Formula  Symmetry  Case  Functional  Lowest barrier to long-range interstitial He migration from a machine-learned interatomic potential [eV]
CaAl2O4  No. 14  ion: He, by: interstitial, directions: 1  a learned potential (on structures that it relaxed and DFT didn't)  0.65